Q: What does r²SCAN give for a neutral Pt-on-Ni antisite (site 3 of 3) in PtNi3Si4 (Pm) (32-atom cell)?
A: The density of electronic states g(E) within roughly 0.4 eV on either side of the Fermi level is 0.254 states/eV per atom.

Task: estimate the GGA-PBE result for Ti4CN3 (Cmmm, no. 65).
Answer: density of electronic states g(E) within roughly 0.4 eV on either side of the Fermi level 0.372 states/eV per atom

Task: estimate the GGA-PBE result for Bi_Pt in SnPtSe4 (P-3m1, no. 164) (1/4 substitution).
Answer: density of electronic states g(E) within roughly 0.4 eV on either side of the Fermi level 0.300 states/eV per atom

Task: estimate the GGA-PBE result for PtRhNiAl3 (P4mm, no. 99) (remark: doubtful: the average over energy may be far from the value at the Fermi level itself, and can even change the other way).
Answer: density of electronic states g(E) within roughly 0.4 eV on either side of the Fermi level 0.412 states/eV per atom

Q: What does GGA-PBE give for Ni2Pd2Pt2Si3 (Amm2, no. 38)?
A: The density of electronic states g(E) within roughly 0.4 eV on either side of the Fermi level is 0.257 states/eV per atom and the mixing energy relative to Pd4Pt2Si3 and Ni4Pt2Si3 in the Amm2 structure is 44.51 meV atom⁻¹.

Q: What does PBE+D3(BJ) give for neutral V_Ta in TaMoS2Se2 (P3m1, no. 156) (supercell of 24 atoms)?
A: The density of electronic states g(E) within roughly 0.4 eV on either side of the Fermi level is 0.254 states/eV per atom.

Q: What does r2SCAN+rVV10 give for Al_Co in TiNbCo4 (F-43m, no. 216) (1/16 substitution)?
A: The density of electronic states g(E) within roughly 0.4 eV on either side of the Fermi level is 1.147 states/eV per atom, the spin polarization near E_F is 2.02 % and the maximum atom-resolved spin moment is 1.440 μ_B.

Q: What does GGA-PBE give for neutral V_Ta in rock-salt TaC (Fm-3m, no. 225) (supercell of 32 atoms)?
A: The density of electronic states g(E) within roughly 0.4 eV on either side of the Fermi level is 0.320 states/eV per atom.

Q: What does r²SCAN give for Al_Mg in MgAg6Zn (P4/mmm, no. 123) (1/4 substitution)?
A: The density of electronic states g(E) within roughly 0.4 eV on either side of the Fermi level is 0.267 states/eV per atom.

Q: What does GGA-PBE give for IrPt3GeSi3 (Pm, no. 6)?
A: The density of electronic states g(E) within roughly 0.4 eV on either side of the Fermi level is 0.245 states/eV per atom.

Task: estimate the r²SCAN result for Si_Sb in CuPt-ordered In2AsSb (1/7 substitution).
Answer: density of electronic states g(E) within roughly 0.4 eV on either side of the Fermi level 0.137 states/eV per atom

Task: estimate the GGA-PBEsol result for Ga substituting for Li in LiCoAs (P4/nmm) (12.5% Ga).
Answer: density of electronic states g(E) within roughly 0.4 eV on either side of the Fermi level 0.666 states/eV per atom, spin polarization near E_F 7.50 %, net spin magnetization integrated over the cell 1.497 μ_B and maximum atom-resolved spin moment 0.196 μ_B

Task: estimate the LDA result for Sn substituting for In in LuPdIn (P-62m) (16.7% Sn).
Answer: density of electronic states g(E) within roughly 0.4 eV on either side of the Fermi level 0.526 states/eV per atom

Task: estimate the GGA-PBE result for a neutral Hf-on-Ti antisite in HfZrTiN3 (P3m1) (24-atom cell).
Answer: density of electronic states g(E) within roughly 0.4 eV on either side of the Fermi level 0.327 states/eV per atom

Task: estimate the PW91 result for Mg2Cu3Zn (R-3m, no. 166).
Answer: density of electronic states g(E) within roughly 0.4 eV on either side of the Fermi level 0.390 states/eV per atom

Q: What does GGA-PBEsol give for neutral V_O (next to 2 Ir and 1 W) in IrWO5 (Amm2, no. 38) (supercell of 28 atoms)?
A: The density of electronic states g(E) within roughly 0.4 eV on either side of the Fermi level is 0.314 states/eV per atom.

Task: estimate the LDA result for a sheet of Ta3CrSe8.
Answer: density of electronic states g(E) within roughly 0.4 eV on either side of the Fermi level 0.374 states/eV per atom, spin polarization near E_F -10.04 % and maximum atom-resolved spin moment 1.584 μ_B

Q: What does vdW-DF-cx give for Ta4CN (P-3m1)?
A: The density of electronic states g(E) within roughly 0.4 eV on either side of the Fermi level is 0.351 states/eV per atom.

Q: What does PBE+rVV10L give for Si_Ge (next to 4 Ge) in Sn3Ge5 (R3, no. 146) (1/20 substitution)?
A: The density of electronic states g(E) within roughly 0.4 eV on either side of the Fermi level is 0.367 states/eV per atom.

Task: estimate the SCAN result for Co3NiSiGe (Pm, no. 6).
Answer: density of electronic states g(E) within roughly 0.4 eV on either side of the Fermi level 0.513 states/eV per atom, spin polarization near E_F -21.31 % and maximum atom-resolved spin moment 1.209 μ_B

Q: What does WC give for Pd3Sb4 (C2/m, no. 12)?
A: The density of electronic states g(E) within roughly 0.4 eV on either side of the Fermi level is 0.447 states/eV per atom.

Task: estimate the r2SCAN+D3(BJ) result for Mg3Cd (P63/mmc, no. 194) (remark: doubtful).
Answer: density of electronic states g(E) within roughly 0.4 eV on either side of the Fermi level 0.300 states/eV per atom

Q: What does revPBE give for AlNi (P4/mmm, no. 123)?
A: The density of electronic states g(E) within roughly 0.4 eV on either side of the Fermi level is 0.455 states/eV per atom, the orientationally averaged unscreened plasma frequency is 7.032 eV, the intraband plasma energy for polarisation parallel to the basal plane is 7.086 eV, the ħω_p,c is 6.923 eV, the ⟨ρλ⟩ (orientational average) is 7.473 10⁻¹⁶ Ω m² and the basal-plane resistivity scaling figure of merit (ρ_0λ) is 7.444 10⁻¹⁶ Ω m².

Task: estimate the GGA-PBEsol result for a neutral Lu-on-Cu antisite (6-fold site) in LuCu5 (I-4m2) (under -2% of biaxial strain in the (001) plane, 24-atom cell).
Answer: density of electronic states g(E) within roughly 0.4 eV on either side of the Fermi level 0.395 states/eV per atom